First-principles data

compound  system  method  remark  log_10 r for barrier crossing from the gas phase (r in s⁻¹ per unoccupied site, p = 1 Torr, T = 200 °C)  log_10 r for barrier crossing from the gas phase (r in s⁻¹ per unoccupied site, p = 1 Torr, T = 300 °C)  log_10 r for barrier crossing from the gas phase (r in s⁻¹ per unoccupied site, p = 1 Torr, T = 400 °C)  log10 surface reaction rate constant (s⁻¹, from the adsorbed state, 100 °C)  log10 surface reaction rate constant (s⁻¹, from the adsorbed state, 200 °C)  log10 surface reaction rate constant (s⁻¹, from the adsorbed state, 300 °C)
α-cristobalite SiO2(101) with 4.9 NH2 per nm²  reaction N-H* + GaMe3 → N-GaMe2* + CH4 (first ligand exchange), 1.63 nm² cell  transition-state theory on HSE06-D3(BJ)//r2SCAN+rVV10  r2SCAN+rVV10 missed its lab check on barriers; the surface is metastable, as it has a lower form  -2.7  -2.2  -1.8  -5.5  -1.7  0.8